{"compound": "ZrIn2", "space_group": "I41/amd", "method": "DFT (r2SCAN)", "remark": "metallic, and in good metals electrons carry most of the heat", "Wiedemann–Franz electronic thermal conductivity at room temperature [W m-1 K-1]": 31, "B/G": 1.80, "longitudinal speed of sound [km/s]": 4.44, "speed of sound (transverse waves) [km/s]": 2.51, "average speed of sound [km/s]": 2.79, "Θ_D [K]": 296, "minimum lattice thermal conductivity [W m-1 K-1]": 0.67}
{"compound": "Au3CaY2", "space_group": "P4/mmm, tetragonal", "method": "DFT (r2SCAN)", "remark": "metallic, and in good metals electrons carry most of the heat", "Wiedemann–Franz electronic thermal conductivity at room temperature [W m-1 K-1]": 35, "B/G": 2.61, "longitudinal speed of sound [km/s]": 3.45, "speed of sound (transverse waves) [km/s]": 1.74, "average speed of sound [km/s]": 1.95, "Θ_D [K]": 203, "minimum lattice thermal conductivity [W m-1 K-1]": 0.47}
{"compound": "LaSiZn3", "space_group": "I4mm, tetragonal", "method": "DFT (r2SCAN)", "remark": "metallic, and in good metals electrons carry most of the heat", "Wiedemann–Franz electronic thermal conductivity at room temperature [W m-1 K-1]": 31, "B/G": 1.49, "longitudinal speed of sound [km/s]": 5.01, "speed of sound (transverse waves) [km/s]": 2.98, "average speed of sound [km/s]": 3.30, "Θ_D [K]": 370, "minimum lattice thermal conductivity [W m-1 K-1]": 0.86}
{"compound": "C3HfTi2", "space_group": "P-3m1, trigonal", "method": "DFT (r2SCAN)", "remark": "metallic, and in good metals electrons carry most of the heat", "Wiedemann–Franz electronic thermal conductivity at room temperature [W m-1 K-1]": 55, "B/G": 1.34, "longitudinal speed of sound [km/s]": 8.02, "speed of sound (transverse waves) [km/s]": 4.90, "average speed of sound [km/s]": 5.41, "Θ_D [K]": 726, "minimum lattice thermal conductivity [W m-1 K-1]": 2.0}
{"compound": "VB3", "space_group": "R-3m", "method": "DFT (r2SCAN)", "remark": "metallic, and in good metals electrons carry most of the heat", "Wiedemann–Franz electronic thermal conductivity at room temperature [W m-1 K-1]": 20, "B/G": 1.18, "longitudinal speed of sound [km/s]": 11.5, "speed of sound (transverse waves) [km/s]": 7.26, "average speed of sound [km/s]": 7.99, "Θ_D [K]": 1202, "minimum lattice thermal conductivity [W m-1 K-1]": 3.7}
{"compound": "AgAu2Y3", "space_group": "P4/mmm, tetragonal", "method": "DFT (r2SCAN)", "remark": "metallic, and in good metals electrons carry most of the heat", "Wiedemann–Franz electronic thermal conductivity at room temperature [W m-1 K-1]": 29, "B/G": 2.64, "longitudinal speed of sound [km/s]": 3.78, "speed of sound (transverse waves) [km/s]": 1.90, "average speed of sound [km/s]": 2.13, "Θ_D [K]": 222, "minimum lattice thermal conductivity [W m-1 K-1]": 0.52}
{"compound": "Cu2In2NiPdZr2", "space_group": "P-4m2, tetragonal", "method": "DFT (r2SCAN)", "remark": "metallic, and in good metals electrons carry most of the heat", "Wiedemann–Franz electronic thermal conductivity at room temperature [W m-1 K-1]": 24, "B/G": 2.77, "longitudinal speed of sound [km/s]": 4.85, "speed of sound (transverse waves) [km/s]": 2.40, "average speed of sound [km/s]": 2.69, "Θ_D [K]": 315, "minimum lattice thermal conductivity [W m-1 K-1]": 0.83}
{"compound": "CuIr", "space_group": "P4/nmm, tetragonal", "method": "DFT (r2SCAN)", "remark": "metallic, and in good metals electrons carry most of the heat", "Wiedemann–Franz electronic thermal conductivity at room temperature [W m-1 K-1]": 49, "B/G": 2.14, "longitudinal speed of sound [km/s]": 4.87, "speed of sound (transverse waves) [km/s]": 2.61, "average speed of sound [km/s]": 2.92, "Θ_D [K]": 370, "minimum lattice thermal conductivity [W m-1 K-1]": 1.0}